Simulation summary

We ran transition-state theory on r2SCAN+rVV10 on the reaction O-InMe2* + NH2 → O-InMe(CH2)* + NH3 (hydrogen abstraction by a radical; following O-H* + InMe3 → O-InMe2* + CH4; the grafted In is bonded to one O and one OH of the surface) on α-cristobalite SiO2(101) slab with 4.9 single Si–OH groups per square nanometer of surface (calculated in a cell of 1.63 square nanometers) (remark: not checked against measurements; depends by tenths of an eV on whether the radical is hydrogen-bonded; depends on whether the radical takes a hydrogen bond) and found that its log10 k for the surface reaction of the adsorbed reactant (k in s⁻¹, 300 °C) is 9.2 and its log10 k for the surface reaction of the adsorbed reactant (k in s⁻¹, 400 °C) is 9.6. When the reaction H* + H* → H2(g) (recombinative desorption; both atoms leave one Si atom) with both atoms from the first of two neighbouring top atoms that aren't dimerised (SiH-H and GeH-H) on H-covered Si(001)-2×1 (2.36 nm² cell) is calculated with transition-state theory on r2SCAN+rVV10 (remark: this method missed its lab check on barriers), the log₁₀ of the first-order rate constant for barrier crossing at 400 °C, in s⁻¹ is -0.6, the log₁₀ of the first-order rate constant for barrier crossing at 600 °C, in s⁻¹ is 2.7, the log₁₀ of the first-order rate constant for barrier crossing at 800 °C, in s⁻¹ is 4.7 and the log₁₀ of the first-order rate constant for barrier crossing at 1000 °C, in s⁻¹ is 6.2. When the reaction H* + H* → H2(g) (recombinative desorption) at neighbouring atoms of two dimers in one row (Si-H and Si-H) on H-covered Si0.5Ge0.5(001)-2×1 (cell cross-section 2.46 nm² parallel to the surface) is calculated with transition-state theory on ωB97M-V//r2SCAN+rVV10 (remark: r2SCAN+rVV10 missed its lab check on barriers; one random arrangement of the alloy), the log₁₀ of the first-order rate constant for barrier crossing at 400 °C, in s⁻¹ is -6.9, the log₁₀ of the first-order rate constant for barrier crossing at 600 °C, in s⁻¹ is -2.1, the log₁₀ of the first-order rate constant for barrier crossing at 800 °C, in s⁻¹ is 1.0 and the log₁₀ of the first-order rate constant for barrier crossing at 1000 °C, in s⁻¹ is 3.1.